binary-encounter-Bethe (BEB) theory on G0W0 levels//ωB97X-D3(BJ) run on gaseous InH3(NMe3), name: trihydrido(trimethylamine)indium (remark: this method missed its lab check) finished: peak total electron-impact ionization cross section = 17.0 Å²
binary-encounter-Bethe (BEB) theory on Hartree-Fock orbitals with an ωB97M-V threshold run on gaseous SiHI, name: iodosilylene (remark: this method missed its lab check) finished: peak total electron-impact ionization cross section = 9.65 Å²
binary-encounter-Bethe (BEB) theory on G0W0 levels//ωB97X-D3(BJ) run on gaseous Si(NMe2)3(OMe), name: tris(dimethylamino)(methoxy)silane (remark: this method missed its lab check) finished: peak total electron-impact ionization cross section = 34.0 Å²
binary-encounter-Bethe (BEB) theory on G0W0 levels//ωB97X-D3(BJ) run on gaseous MoCl3I, name: trichloroiodomolybdenum (remark: not checked against measurements) finished: peak total electron-impact ionization cross section = 20.4 Å², electron energy at the peak of the ionization cross section = 65 eV
binary-encounter-Bethe (BEB) theory on Hartree-Fock orbitals with an ωB97M-V threshold run on gaseous SnMeBr3, name: tribromo(methyl)tin (remark: this method missed its lab check) finished: peak total electron-impact ionization cross section = 17.7 Å²
binary-encounter-Bethe (BEB) theory on Hartree-Fock orbitals with an ωB97M-V threshold run on gaseous AlCl2(OCH2CF3), name: dichloro(2,2,2-trifluoroethoxo)aluminium (remark: this method missed its lab check) finished: peak total electron-impact ionization cross section = 15.2 Å²
binary-encounter-Bethe (BEB) theory on Hartree-Fock orbitals with an ωB97M-V threshold run on gaseous ZnH(NEt2), name: (diethylamido)hydridozinc (remark: this method missed its lab check) finished: peak total electron-impact ionization cross section = 16.1 Å²
binary-encounter-Bethe (BEB) theory on Hartree-Fock orbitals with an ωB97M-V threshold run on gaseous Cu(acac)(C2Me2), name: (acetylacetonato)(2-butyne)copper (remark: not checked against measurements) finished: peak total electron-impact ionization cross section = 24.9 Å², electron energy at the peak of the ionization cross section = 89 eV
binary-encounter-Bethe (BEB) theory on G0W0 levels//ωB97X-D3(BJ) run on gaseous PbBr2, name: lead dibromide (remark: this method missed its lab check; too low, as an outer core shell is left out) finished: peak total electron-impact ionization cross section = 13.7 Å²
binary-encounter-Bethe (BEB) theory on G0W0 levels//ωB97X-D3(BJ) run on gaseous ZnCl2(NCMe), name: (acetonitrile)dichlorozinc (remark: this method missed its lab check) finished: peak total electron-impact ionization cross section = 15.4 Å²
binary-encounter-Bethe (BEB) theory on G0W0 levels//ωB97X-D3(BJ) run on gaseous Rh(OMe)3, name: trimethoxorhodium (remark: not checked against measurements) finished: peak total electron-impact ionization cross section = 21.1 Å², electron energy at the peak of the ionization cross section = 82 eV
binary-encounter-Bethe (BEB) theory on Hartree-Fock orbitals with an ωB97M-V threshold run on gaseous SbH2(OEt), name: ethoxodihydridoantimony (remark: this method missed its lab check) finished: peak total electron-impact ionization cross section = 11.8 Å²
binary-encounter-Bethe (BEB) theory on G0W0 levels//ωB97X-D3(BJ) run on gaseous WO(OH)2, name: dihydroxooxotungsten (remark: not checked against measurements) finished: peak total electron-impact ionization cross section = 10.9 Å², electron energy at the peak of the ionization cross section = 82 eV
binary-encounter-Bethe (BEB) theory on G0W0 levels//ωB97X-D3(BJ) run on gaseous Al2Cl6, name: aluminium trichloride dimer (remark: this method missed its lab check) finished: peak total electron-impact ionization cross section = 23.8 Å²
binary-encounter-Bethe (BEB) theory on Hartree-Fock orbitals with an ωB97M-V threshold run on gaseous SiCl(NMe2)2, name: chlorobis(dimethylamido)silicon (remark: this method missed its lab check) finished: peak total electron-impact ionization cross section = 21.2 Å²
binary-encounter-Bethe (BEB) theory on G0W0 levels//ωB97X-D3(BJ) run on gaseous AlH(SH), name: hydrido(sulfanyl)aluminium (remark: this method missed its lab check) finished: peak total electron-impact ionization cross section = 8.51 Å²
binary-encounter-Bethe (BEB) theory on G0W0 levels//ωB97X-D3(BJ) run on gaseous CuH(hfac), name: (hexafluoroacetylacetonato)hydridocopper (remark: not checked against measurements) finished: peak total electron-impact ionization cross section = 21.1 Å², electron energy at the peak of the ionization cross section = 112 eV
binary-encounter-Bethe (BEB) theory on G0W0 levels//ωB97X-D3(BJ) run on gaseous cyclopentanone (remark: this method missed its lab check) finished: peak total electron-impact ionization cross section = 14.1 Å²
binary-encounter-Bethe (BEB) theory on G0W0 levels//ωB97X-D3(BJ) run on gaseous NiOI, name: iodooxonickel (remark: not checked against measurements) finished: peak total electron-impact ionization cross section = 9.96 Å², electron energy at the peak of the ionization cross section = 72 eV
binary-encounter-Bethe (BEB) theory on G0W0 levels//ωB97X-D3(BJ) run on gaseous NHSiMe3, name: trimethylsilylaminyl radical (remark: this method missed its lab check) finished: peak total electron-impact ionization cross section = 15.2 Å²
binary-encounter-Bethe (BEB) theory on G0W0 levels//ωB97X-D3(BJ) run on gaseous Ni(CO)2(PH3), name: dicarbonyl(phosphine)nickel (remark: not checked against measurements) finished: peak total electron-impact ionization cross section = 15.3 Å², electron energy at the peak of the ionization cross section = 91 eV
binary-encounter-Bethe (BEB) theory on G0W0 levels//ωB97X-D3(BJ) run on gaseous WBr, name: tungsten monobromide (remark: not checked against measurements) finished: peak total electron-impact ionization cross section = 11.7 Å², electron energy at the peak of the ionization cross section = 56 eV
binary-encounter-Bethe (BEB) theory on G0W0 levels//ωB97X-D3(BJ) run on gaseous SeO2(OH)2, name: dihydroxodioxoselenium (remark: this method missed its lab check) finished: peak total electron-impact ionization cross section = 9.77 Å²
binary-encounter-Bethe (BEB) theory on G0W0 levels//ωB97X-D3(BJ) run on gaseous TaF2Cl2, name: dichlorodifluorotantalum (remark: not checked against measurements) finished: peak total electron-impact ionization cross section = 13.1 Å², electron energy at the peak of the ionization cross section = 81 eV